Computed values

Within vdW-DF-cx, the (11-20) face of As3 Ga2 In1 in P3m1, trigonal (4.2 Å film) is found to have an ionization energy of 5.21 eV.
Within PBEsol, Bi1 Ge2 Sb1 Ta2 in P4mm, tetragonal is found to have an electronic density of states near the Fermi level (within about 0.4 eV) of 0.301 states/eV per atom.
C1 Hf3 N3 Ti1 in P4mm, tetragonal was studied in PBE, where its E_form equals -1.57 eV/atom.
The (11-20) face of As1 In3 P2 in P3m1, trigonal (4.2 Å film) was studied in PBEsol, where its calculated minimum direct energy gap equals 1.757 eV.
Within rSCAN, ScTaO4 in C2/m (remark: doubtful: it includes the strain energy of another functional's geometry) is found to have an E_form of -3.50 eV/atom.
Al1 As3 Ga1 In1 in P1, triclinic was studied in HSE06+D3(BJ), where its calculated electronic band gap equals 1.54 eV.
A neutral P interstitial in In6AlPAs6 in P1 (28-atom cell, from the pure elements) was studied in MACE-MPA-0 (machine-learned potential), where its energy of formation equals 1.69 eV.
Within AM05, Fe1 Mn1 Ti1 V1 in P4mm, tetragonal is found to have a mean Fermi velocity ⟨vF⟩ of 3.486 10⁵ m/s.
Within PBE+D3, Br2 Cl1 Cs2 I3 Pb2 in Fmmm, orthorhombic (remark: doubtful: the cell and its end members may not have kept one structure) is found to have a formation energy referenced to the P4/mmm phases of CsPbCl2Br and CsPbI2Br of 8.376 meV/atom.
Al4 In1 in I4/mmm, tetragonal was studied in LDA (remark: doubtful: the k-mesh, or the interpolation on it, may be too coarse), where its electronic density of states near the Fermi level (within about 0.4 eV) equals 0.444 states/eV per atom.
The (111) surface of NiSi2 in Fm-3m (15.6 Å film) was studied in PBEsol, where its electronic density of states near the Fermi level (within about 0.2 eV) equals 0.319 states/eV per atom.
Within PBE, Ga3 In1 Sb4 in Amm2, orthorhombic is found to have a unit-cell parameter a of 4.463 Å, a b-axis lattice constant of 8.935 Å, a lattice parameter c of 12.62 Å, a density of 5.350 g cm⁻³, a mean NN distance of 2.710 Å and a mean bond length at the Sb site for 4-fold coordination of 2.735 Å.
The (110) face of Al1 O4 Ta1 in C2/m, monoclinic (7.2 Å film) was studied in PBE, where its E_vac − E_CBM equals 3.20 eV.
Within MACE-MPA-0 (machine-learned potential), C1 N1 Nb1 Ti1 in I-4m2, tetragonal is found to have a volume of 10.4 Å^3/atom.
Within HSEsol, a neutral Cs vacancy (12-fold site) in Cs2Tl2Cl3F3 in R3m (30-atom cell) (remark: doubtful) is found to have a calculated maximum gap around the Fermi energy of 2.084 eV, a net magnetic moment of the simulation cell (spin only) of 0.500 μ_B and a max. atomic spin moment ms of 0.147 μ_B.
The (100) face of Al1 In1 P2 in P-4m2, tetragonal (10.0 Å film) was studied in HSE06@PBE, where its ionization energy equals 5.74 eV.